Zr3SiO8 (space group P-43m, no. 215) / Boltzmann equation in r2SCAN / share of the lattice thermal conductivity that is tunnelling between modes at 300 K by the Boltzmann equation in r2SCAN 6.38 % / ratio of the best direction's lattice thermal conductivity to the worst's at 300 K by the Boltzmann equation in r2SCAN 1.00 / lattice thermal conductivity in r2SCAN at 300 K in the worst direction 7.43 W/(m K) / mean width of the phonons, as a share of their frequency, at 300 K by the Boltzmann equation in r2SCAN 1.68 % / mean lattice thermal conductivity at 300 K by the Boltzmann equation in r2SCAN 7.43 W/(m K)
Mg3HfPt4 (space group Pmma, no. 51) / r2SCAN, from the optical spectrum / plasma energy of the free electrons 4.77 eV
Na4UO5 (space group I4/m, no. 87) / r2SCAN+rVV10 / volume 12.7 Å³/atom
LiMnVO4 (space group P4122), temperature: 300, grain: 50, mass of: Li, mass: 1.0 / Boltzmann equation in the hybrid HSE06, with Li's mass set to 1 (remark: without scattering by spins) / mean lattice thermal conductivity at 300 K by the Boltzmann equation in HSE06, with one element's mass changed 3.07 W/(m K) / lattice thermal conductivity in its best direction at 300 K by the Boltzmann equation in HSE06, with one element's mass changed 3.25 W/(m K) / lattice thermal conductivity in its worst direction at 300 K by the Boltzmann equation in HSE06, with one element's mass changed 2.98 W/(m K) / ratio of the best direction's lattice thermal conductivity to the worst's at 300 K by the Boltzmann equation in HSE06, with one element's mass changed 1.09 / mean lattice thermal conductivity with one isotope of each element at 300 K by the Boltzmann equation in HSE06, with one element's mass changed 3.07 W/(m K) / lattice thermal conductivity along a at 300 K by the Boltzmann equation in HSE06, with one element's mass changed 2.98 W/(m K)
Mg2WO5 (space group Cmcm, no. 63) / HSE06 / theoretical band gap 4.00 eV
Ta2W (space group I4/mmm) / r2SCAN / width of the hyperbolic range of photon energy 0.00 eV / chroma C* 1 / lightness L* 76 / redness a* 1 / yellowness b* 1 / least plasma energy over polarisations 5.94 eV
NbNi4Ag (space group F-43m) / r2SCAN / density 9.67 g/cm³ / energy above competing phases 71 meV/atom / states at Fermi level 0.54 per eV per atom
MgSiAsP (space group I212121), (012) surface / r2SCAN / surface energy 0.82 J/m2